Simulation summary

formula, symmetry, system, method, remark, result
low-density amorphous InGaZnO4 (4.75 g/cm³), -, "O atom (neighbours Zn at 2.08 Å (which has 4 O), In at 2.18 Å (6 O), In at 2.19 Å (5 O), In at 2.27 Å (5 O)), defect-free, quenched sample 3", LAK ΔSCF on r2SCAN geometries, not checked against measurements; a learned potential made the glass, O 1s BE shift vs. mean O BE of the defect-free film 0.02 eV
amorphous HfO2 on amorphous SiO2, -, O atom (bonded to 3 Hf at 2.04 to 2.16 Å; 1.8 Å from the defect's centre; 3.4 Å into the amorphous HfO2 from the interface) at an O vacancy (charge +2; 2.7 Å into the amorphous HfO2 from the interface) in a stack, r2SCAN ΔSCF on HSE06 geometries, atoms' shifts narrowly missed their lab check; one small model of the interface; includes a wider rearrangement of the stack, O 1s core-level shift with respect to the mean binding energy in the interior of a-HfO2 without the defect 0.86 eV
"amorphous mixed oxide of indium, gallium and zinc in the atomic proportions 1:4:1", -, "O atom (neighbours Ga at 1.86 Å (which has 4 O), Ga at 2.02 Å (6 O), Ga at 2.13 Å (5 O), Ga at 2.20 Å (4 O); 2.82 Å from the defect) at an O vacancy holding two H (charge 0; as two H on metals; the missing O was bonded to 1 In and 2 Ga; nearest metals Ga at 2.1 Å, Ga at 2.4 Å, In at 2.5 Å, Ga at 2.9 Å and Ga at 3.3 Å)", HSE06 ΔSCF on r2SCAN geometries, not checked against measurements; a learned potential made the glass, O 1s BE shift vs. mean O BE of the defect-free film -0.12 eV
TiN(001)/m-HfO2(010)/TiN(001) stack with 3.7 extra O atoms per nm², -, O atom (bonded to 1 Al at 1.84 Å and 2 Hf at 2.02 to 2.15 Å; bonded to the added Al; 4.1 Å into the monoclinic HfO2(010) from the electrode's outer plane) at Al on Hf's site (3.3 Å into the monoclinic HfO2(010) from the electrode's outer plane) in a stack, LAK ΔSCF on r2SCAN geometries, atoms' shifts narrowly missed their lab check; one small model of the interface; the shift's zero is unsure by a few tenths of an eV, binding-energy shift of the O 1s photoelectron line from its mean position in defect-free m-HfO2(010) at 3–5.5 Å from the metal -0.37 eV
bare W(110) slab, -, "O atom (bonded to H and C, and to W of the surface) of intact adsorbed iPrOH, coverage 0.88 per nm²", RPBE ΔSCF on r2SCAN+rVV10 geometries, not checked against measurements, "core-level O 1s binding-energy shift (relative to O bonded to H and C in gaseous iPrOH, after adding the adsorbate-free surface's work function) -0.30 eV"
amorphous Al2O3 on an amorphous InGaZn4O7 substrate, -, O atom (bonded to 3 Al at 1.77 to 1.94 Å; 4.7 Å from the defect's centre; 3.6 Å into the amorphous Al2O3 from the interface) at an O vacancy with added 2 H (charge +4; 0.1 Å into the amorphous InGaZn4O7 from the interface) in a stack, r2SCAN ΔSCF on HSE06 geometries, atoms' shifts narrowly missed their lab check; one small model of the interface; includes a wider rearrangement of the stack; the passivant doesn't stay bonded at the defect, O 1s BE shift vs. the same atom without the defect 1.76 eV
amorphous ZrO2 on an amorphous SiO2 substrate, -, O atom (bonded to 3 Zr at 2.08 to 2.11 Å; 4.3 Å into the amorphous ZrO2 from the interface) in a stack, r2SCAN ΔSCF on HSE06 geometries, atoms' shifts narrowly missed their lab check; one small model of the interface, O 1s core-level shift with respect to the mean binding energy in the a-ZrO2 interior -0.38 eV
Ga2O3 with an amorphous structure, -, "O atom (neighbours Ga at 1.84 Å (which has 4 O), Ga at 1.87 Å (4 O), Ga at 2.01 Å (5 O)), defect-free, quenched sample 4", HSE06 ΔSCF on r2SCAN geometries, not checked against measurements; a learned potential made the glass, O 1s BE shift vs. mean O BE of the defect-free film 0.16 eV
amorphous HfO2 on an amorphous Al2O3 substrate, -, O atom (bonded to 1 Al at 1.83 Å and 3 Hf at 2.12 to 2.30 Å; 2.6 Å from the defect's centre; 0.6 Å into the amorphous HfO2 from the interface) at an O vacancy (charge -2; 0.5 Å into the amorphous Al2O3 from the interface) in a stack, HSE06 ΔSCF, atoms' shifts narrowly missed their lab check; one small model of the interface, O 1s core-level shift with respect to the mean binding energy in the interior of a-HfO2 without the defect 0.39 eV
amorphous In-Zn-O with In:Zn = 5:1, -, "O atom (neighbours In at 2.12 Å (which has 5 O), In at 2.23 Å (6 O), In at 2.40 Å (6 O), In at 2.43 Å (6 O); 1.73 Å from the defect) at an O vacancy holding one H (charge +1; as H on metal; the missing O was bonded to 4 In; nearest metals In at 2.2 Å, In at 2.3 Å, In at 2.5 Å, In at 2.7 Å and Zn at 2.9 Å)", r2SCAN ΔSCF, "not checked against measurements; a learned potential made the glass; without the cell's charged background, about 0.2 eV higher per unit of positive charge", O 1s BE shift vs. mean O BE of the defect-free film 0.10 eV
"amorphous mixed oxide of indium, gallium and zinc in the atomic proportions 4:2:3", -, "O atom (neighbours Ga at 1.84 Å (which has 4 O), Ga at 1.84 Å (4 O), In at 2.20 Å (6 O)), defect-free, quenched sample 3", r2SCAN ΔSCF, not checked against measurements; a learned potential made the glass, O 1s BE shift vs. mean O BE of the defect-free film 0.35 eV
(010)-oriented monoclinic HfO2 between (110)-oriented tungsten electrodes with an additional 5.6 oxygen atoms per square nanometre, -, O atom (bonded to 3 Hf at 2.04 to 2.12 Å; 2.8 Å from the defect's centre; 4.5 Å into the monoclinic HfO2(010) from the electrode's outer plane) at Cl on O's site (2.1 Å into the monoclinic HfO2(010) from the electrode's outer plane) in a stack, PBEsol ΔSCF on r2SCAN geometries, atoms' shifts narrowly missed their lab check; one small model of the interface; includes a wider rearrangement of the stack; atoms move off their sites; the shift's zero is unsure by a few tenths of an eV, binding-energy shift of the O 1s photoelectron line from its mean position in defect-free m-HfO2(010) at 3–5.5 Å from the metal -0.08 eV; initial-state contribution to the O 1s core-level shift relative to the average line 3 to 5.5 Å from the metal in defect-free monoclinic HfO2(010) -0.09 eV; final-state term of ΔE_B(O 1s) relative to the mean E_B at 3–5.5 Å from the metal in defect-free monoclinic HfO2(010) 0.01 eV
Si(100)-(2×1) with the dangling bond of every dimer atom saturated by one H, -, "O atom (in C2H5O; bonded to C, and to Si of the surface) of reacted MeCHO (turned into C2H5O (with H from the slab, on Si)), coverage 0.85 per nm²", PBEsol ΔSCF on r2SCAN+rVV10 geometries, not checked against measurements; other products may be lower, core-level O 1s binding-energy shift (relative to O bonded to C in gaseous MeCHO) -2.27 eV
"amorphous mixed oxide of indium, gallium and zinc in the atomic proportions 2:2:1", -, "O atom (neighbours Ga at 1.84 Å (which has 4 O), Ga at 1.90 Å (5 O), In at 2.34 Å (6 O)), defect-free, quenched sample 1", HSE06 ΔSCF on r2SCAN geometries, not checked against measurements; a learned potential made the glass, O 1s BE shift vs. mean O BE of the defect-free film 0.45 eV
bixbyite In2O3, Ia-3, "Ge on In's site next to Si on In's site, charge +2, on the In site with 6 O at 2.13 to 2.23 Å, atom: O with 1 Si at 1.69 Å and 2 In at 2.32 to 2.47 Å, 1.7 Å from the defect", HSE06 ΔSCF on r2SCAN geometries, such values missed their lab check, change in oxygen 1s binding energy from its perfect-crystal value 1.13 eV
Si4O5N2 film on the Si(001) substrate, -, O atom (bonded to 2 Si at 1.61 to 1.63 Å with an angle of 126°; 3.3 Å from the defect's centre; 5.4 Å into the amorphous Si4O5N2 from the interface) at a Si dangling bond (backed by two N and one O) with added F (charge 0; 2.4 Å into the amorphous Si4O5N2 from the interface) in a stack, r2SCAN ΔSCF on HSE06 geometries, atoms' shifts narrowly missed their lab check; one small model of the interface, O 1s core-level shift with respect to the mean binding energy in the interior of a-Si4O5N2 without the defect -0.19 eV
a-HfO2/1L-MoS2 heterostructure, -, O atom (bonded to 4 Hf at 2.09 to 2.71 Å; 2.7 Å from the defect's centre; 3.4 Å into the amorphous HfO2 from the interface) at an O dangling bond (backed by one Hf) (charge -1; 2.0 Å into the amorphous HfO2 from the interface) in a stack, r2SCAN ΔSCF on HSE06+D3(BJ) geometries, atoms' shifts narrowly missed their lab check; one small model of the interface, O 1s BE shift vs. the same atom without the defect -0.24 eV
amorphous SiO2 with 4.1 OH per nm², -, "O atom (in C3H8ClOSi; bonded to H and Si; donating an H bond to O) of the adsorbed product of the step O-Si(nPr)Cl2* + H2O → O-Si(nPr)Cl(OH)* + HCl (earlier: Si(nPr)Cl3 binds at O-H and loses Cl as HCl), coverage 0.69 per nm²", r2SCAN ΔSCF on r2SCAN+rVV10 geometries, "not checked against measurements; one small patch, and a learned potential made the glass; the surface is metastable, as it has a lower form; the product may have lower forms", O 1s CLS relative to O coordinated to 2 H in an isolated H2O molecule -1.70 eV; initial-state term of ΔE_B(O 1s) relative to O attached to 2 H in H2O gas 0.44 eV; final-state term of ΔBE(O 1s) vs. gas-phase H2O (reference O bonded to 2 H) -2.14 eV
amorphous Al2O3 on an amorphous SiO2 substrate, -, O atom (bonded to 1 Si at 1.64 Å and 1 Al at 1.68 Å with an angle of 129°; 3.5 Å from the defect's centre; 0.7 Å into the amorphous SiO2 from the interface) at interstitial H (charge +1; 1.5 Å into the amorphous SiO2 from the interface) in a stack, PBEsol ΔSCF on HSE06 geometries, atoms' shifts narrowly missed their lab check; one small model of the interface; includes a wider rearrangement of the stack; not converged with the cell's size, O 1s BE shift vs. the same atom without the defect 0.06 eV; initial-state O 1s binding energy shift relative to the same atom in the defect-free structure 0.09 eV
"amorphous mixed oxide of indium, gallium and zinc in the atomic proportions 4:1:1", -, "O atom (neighbours Ga at 1.79 Å (which has 4 O), Zn at 1.90 Å (4 O), In at 2.06 Å (6 O)), defect-free, quenched sample 1", LAK ΔSCF on r2SCAN geometries, not checked against measurements; a learned potential made the glass, O 1s BE shift vs. mean O BE of the defect-free film 0.46 eV
model 3 of the polar SiO2/4H-SiC interfaces, -, O atom (bonded to 2 Si at 1.61 to 1.63 Å with an angle of 142°; 5.7 Å into the amorphous SiO2 from the interface at the Si face (0001) of 4H-SiC) in a stack, HSE06 ΔSCF, atoms' shifts narrowly missed their lab check; one small model of the interface, O 1s core-level shift with respect to the mean binding energy in the a-SiO2 interior 0.01 eV
(001) silicon with HfO2 over a nitrogen-containing SiO2 interlayer, -, O atom (bonded to 2 Si at 1.61 to 1.62 Å with an angle of 141°; 1.7 Å into the amorphous SiO2 from the Si/SiO2 interface at the channel's lower face) in a stack, PBEsol ΔSCF on HSE06 geometries, atoms' shifts narrowly missed their lab check; one small model of the interface, O 1s CLS (ref. mean BE inside a-SiO2 on the upper channel surface) 0.19 eV; initial-state O 1s CLS vs. the mean line inside a-SiO2 on the upper channel face 0.21 eV; final-state contribution to the O 1s core-level shift relative to the mean line inside the amorphous SiO2 on the upper face of the channel -0.02 eV
SiO2 film on the Si(110) substrate, -, O atom (bonded to 2 Si at 1.61 Å with an angle of 142°; 4.1 Å from the defect's centre; 3.6 Å into the amorphous SiO2 from the interface) at a Si dangling bond (backed by three O) (charge 0; spin moment 1 μB; 4.3 Å into the amorphous SiO2 from the interface) in a stack, r2SCAN ΔSCF on HSE06 geometries, atoms' shifts narrowly missed their lab check; one small model of the interface; the mean of any spin-split line, O 1s core-level shift with respect to the mean binding energy in the interior of a-SiO2 without the defect -0.14 eV
a-HfO2/1L-WSe2 heterostructure, -, O atom (bonded to 2 Hf at 1.98 to 2.01 Å with an angle of 104°; 5.5 Å into the amorphous HfO2 from the interface) in a stack, PBEsol ΔSCF on HSE06+D3(BJ) geometries, atoms' shifts narrowly missed their lab check; one small model of the interface, O 1s core-level shift with respect to the mean binding energy in the a-HfO2 interior -0.55 eV; initial-state component of the oxygen 1s chemical shift from the mean peak position inside the amorphous HfO2 -0.46 eV; O 1s final-state shift vs. the mean BE inside the a-HfO2 layer -0.09 eV